First-principles data

r2SCAN with independent particles and HSE06's gap, where absorption reaches 1 per μm run on hexagonal ZnTiO₃, gap: HSE06, wavelength: 589, thickness: 500 (remark: by direct transitions alone, 0.12 eV above the indirect gap) finished: photon energy at which the absorption coefficient reaches 1 μm⁻¹ = 4.98 eV